1. alpha-NaS: DFT-LDA calculated smallest direct gap 1.540 eV